Computed values

Ba1 Ge1 P2 in C2/c | r²SCAN+rVV10 | modulus of rigidity (G) 28.9 GPa | elastic modulus 73.9 GPa | Poisson coefficient 0.28 | density 4.39 g/cm³ | bulk modulus −V(∂P/∂V) 54.8 GPa | universal anisotropic index 0.27
C<sub>10</sub>H<sub>18</sub>CoN<sub>2</sub>O<sub>8</sub> in P2<sub>1</sub>/c | r²SCAN+rVV10 | modulus of rigidity (G) 10.0 GPa | elastic modulus 25.8 GPa | Poisson coefficient 0.29 | density 1.68 g/cm³ | bulk modulus −V(∂P/∂V) 19.3 GPa | universal anisotropic index 1.0
intermetallic Cu<sub>4</sub>Zn<sub>4</sub>Ga in I4/mmm | DFT-r2SCAN | modulus of rigidity (G) 44.3 GPa | elastic modulus 119 GPa | Poisson coefficient 0.34 | density 8.43 g/cm³ | bulk modulus −V(∂P/∂V) 126 GPa | universal anisotropic index 2.3
O6 Se2 V1 in P4cc | r²SCAN+U | modulus of rigidity (G) 27.7 GPa | elastic modulus 67.1 GPa | Poisson coefficient 0.21 | density 4.07 g/cm³ | bulk modulus −V(∂P/∂V) 35.6 GPa | universal anisotropic index 0.98
Hf2Pd9Te in P4/mmm | DFT-r2SCAN | modulus of rigidity (G) 51.4 GPa | elastic modulus 139 GPa | Poisson coefficient 0.36 | density 12.3 g/cm³ | bulk modulus −V(∂P/∂V) 160 GPa | universal anisotropic index 0.55
intermetallic DyAuSn in P6<sub>3</sub>mc | DFT-r2SCAN | modulus of rigidity (G) 47.6 GPa | elastic modulus 121 GPa | Poisson coefficient 0.27 | density 11.3 g/cm³ | bulk modulus −V(∂P/∂V) 85.2 GPa | universal anisotropic index 0.24
O6 Sr1 Te1 Ti1 in P-31c | DFT-r2SCAN | modulus of rigidity (G) 47.4 GPa | elastic modulus 123 GPa | Poisson coefficient 0.30 | density 4.76 g/cm³ | bulk modulus −V(∂P/∂V) 92.8 GPa | universal anisotropic index 1.2
intermetallic Y<sub>2</sub>IrAu in P4/mmm | DFT-r2SCAN | modulus of rigidity (G) 34.0 GPa | elastic modulus 92.5 GPa | Poisson coefficient 0.36 | density 10.9 g/cm³ | bulk modulus −V(∂P/∂V) 111 GPa | universal anisotropic index 0.30